First-principles data

Ag2TaNbO6 (silver tantalum niobium oxide) (R3), +1% (0001) biaxial strain; MACE-MPA-0 (machine-learned potential); energy relative to the unstrained cell: 1.729 meV/atom; mean in-plane stress, positive in tension: 2.154 GPa
ordered Sn0.5Si0.5O2 (Cmmm), uniaxially strained by -1% along [001]; GGA-PBE; energy relative to the unstrained cell: 1.144 meV/atom; uniaxial stress, positive in tension: -3.615 GPa
W2Mo2Se7Te (Pm), +1% (001) biaxial strain; PBE+D3(BJ); energy relative to the unstrained cell: 2.562 meV/atom; mean in-plane stress, positive in tension: 2.073 GPa
chalcopyrite copper aluminum diselenide (I-42d), -1.5% (001) biaxial strain; PET-OMAD-S (machine-learned potential); energy relative to the unstrained cell: 2.179 meV/atom; mean in-plane stress, positive in tension: -1.099 GPa
rock-salt AgBr (Fm-3m), -0.5% biaxial strain in the (111) plane; PET-MAD-S 1.6+D3(BJ) (machine-learned potential); energy relative to the unstrained cell: 0.010 meV/atom; mean in-plane stress, positive in tension: -0.061 GPa
layered lithium nickel oxide, +1.6% (0001) biaxial strain; PET-OMat-S (machine-learned potential); energy relative to the unstrained cell: 3.834 meV/atom; mean in-plane stress, positive in tension: 4.275 GPa
AlInGa4As6 (aluminum indium gallium arsenide) (Cm), under biaxial strain of +3.6% in the (001) plane, other dimensions fixed; GGA-PBEsol; energy relative to the unstrained cell: 28.88 meV/atom; mean in-plane stress, positive in tension: 4.979 GPa
w-boron nitride (P6_3mc), +2% (10-10) biaxial strain; GGA-PBE; energy relative to the unstrained cell: 14.26 meV/atom; mean in-plane stress, positive in tension: 18.38 GPa
ordered InP0.5Sb0.5 (R3m), [1-100]–[11-20] shear strain: +3%; r²SCAN; energy relative to the unstrained cell: 2.128 meV/atom; shear stress: 0.797 GPa
SnGeO2 (P4/nmm), +4.5% biaxial strain in the (001) plane, other dimensions held; rev-vdW-DF2; energy relative to the unstrained cell: 33.84 meV/atom; mean in-plane stress, positive in tension: 7.048 GPa
HfSnS4 (hafnium tin sulfide) (P3m1), [1-100]–[11-20] shear strain: +0.75%; PET-OMAD-S+D3(BJ) (machine-learned potential); energy relative to the unstrained cell: 0.192 meV/atom; shear stress: 0.394 GPa
CuGaTi2O6 (copper gallium titanium oxide) (R3), +1.6% [1-100] uniaxial strain, lateral dimensions fixed; GGA-PBE; energy relative to the unstrained cell: 2.215 meV/atom; uniaxial stress, positive in tension: 4.608 GPa
Sn3GeSi2N8 (Pm), +1% (100) biaxial strain; GGA-PBE; energy relative to the unstrained cell: 1.944 meV/atom; mean in-plane stress, positive in tension: 2.380 GPa
NaCl-type tin antimonide, uniaxially strained by -1% along [111]; MACE-MPA-0 (machine-learned potential); energy relative to the unstrained cell: 0.293 meV/atom; uniaxial stress, positive in tension: -0.315 GPa
14H-silicon carbide, -3.6% (0001) biaxial strain; PET-MAD-S 1.6 (machine-learned potential); energy relative to the unstrained cell: 50.28 meV/atom; mean in-plane stress, positive in tension: -23.26 GPa
Zn2PCl (P3m1), +2% (0001) biaxial strain; PBE+D3; energy relative to the unstrained cell: 6.883 meV/atom; mean in-plane stress, positive in tension: 2.520 GPa
ordered TaAs0.5P0.5 (Imm2), [010]–[100] shear strain: +3%; PET-OMat-S (machine-learned potential); energy relative to the unstrained cell: 8.615 meV/atom; shear stress: 5.424 GPa
zeta′-Au5Sn, +1.5% (0001) biaxial strain; GGA-PBEsol (remark: doubtful: the k-mesh, or the interpolation on it, may be too coarse); energy relative to the unstrained cell: 3.946 meV/atom; mean in-plane stress, positive in tension: 2.085 GPa
Ge2Sb2Se2Te3 (Cm), under biaxial strain of +2.4% in the (001) plane, other dimensions fixed; MACE-MPA-0 (machine-learned potential); energy relative to the unstrained cell: 6.607 meV/atom; mean in-plane stress, positive in tension: 1.253 GPa
Nb7Ni6 intermetallic (R-3m), under biaxial strain of +3% in the (0001) plane, other dimensions fixed; CHGNet 0.3.0 (machine-learned potential); energy relative to the unstrained cell: 31.14 meV/atom; mean in-plane stress, positive in tension: 10.41 GPa
La2GaAlO6 (lanthanum gallium aluminum oxide) (C2/m), -0.5% (001) biaxial strain; SevenNet-0 (machine-learned potential); energy relative to the unstrained cell: 0.572 meV/atom; mean in-plane stress, positive in tension: -1.578 GPa
cadmium telluride, -0.75% (001) biaxial strain; Stillinger-Weber (force field); energy relative to the unstrained cell: 0.571 meV/atom; mean in-plane stress, positive in tension: -0.357 GPa
β-silicon nitride, +0.5% (0001) biaxial strain; PBEsol+D3(BJ); energy relative to the unstrained cell: 0.902 meV/atom; mean in-plane stress, positive in tension: 2.734 GPa
corundum-type indium oxide (R-3c), uniaxially strained by +2.25% along [11-20]; PET-OMat-S (machine-learned potential); energy relative to the unstrained cell: 3.692 meV/atom; uniaxial stress, positive in tension: 3.988 GPa
Mn7FeNi8 intermetallic (Fmmm), uniaxially strained by +0.5% along [100]; PET-OMat-S (machine-learned potential) (remark: doubtful); energy relative to the unstrained cell: 0.025 meV/atom; uniaxial stress, positive in tension: 0.138 GPa
GaIn3N4 (Pm), +1% biaxial strain in the (001) plane; GFN1-xTB (tight binding); energy relative to the unstrained cell: 1.407 meV/atom; mean in-plane stress, positive in tension: 1.379 GPa
Ag2Co2AlGaO6 (Pmm2), -1.2% (001) biaxial strain; CHGNet 0.3.0 (machine-learned potential) (remark: not the ground state; doubtful: it relaxed to a cell whose proportions differ from the given one's by over 8%); energy relative to the unstrained cell: 2.288 meV/atom; mean in-plane stress, positive in tension: -2.305 GPa
Na2FBr (Pmmn), -0.8% (100) biaxial strain; GGA-PBE; energy relative to the unstrained cell: 0.579 meV/atom; mean in-plane stress, positive in tension: -0.452 GPa
KCuH3 (potassium copper hydride) (I4/mcm), uniaxially strained by -1.2% along [110]; PET-OMat-S+D3(BJ) (machine-learned potential); energy relative to the unstrained cell: 0.086 meV/atom; uniaxial stress, positive in tension: -0.226 GPa
Pd3AuCu4 intermetallic (Pmm2), -3% [001] uniaxial strain, lateral dimensions fixed; PET-OMat-S (machine-learned potential); energy relative to the unstrained cell: 10.39 meV/atom; uniaxial stress, positive in tension: -8.406 GPa
Mg2TiSiO6 (R3), +3% uniaxial strain along [0001], other dimensions held; GGA-PBE; energy relative to the unstrained cell: 7.423 meV/atom; uniaxial stress, positive in tension: 7.982 GPa
Mn2Fe2PdNi3 (Pmmm), -0.75% uniaxial strain along [010]; MACE-MPA-0 (machine-learned potential); energy relative to the unstrained cell: 0.247 meV/atom; uniaxial stress, positive in tension: -0.858 GPa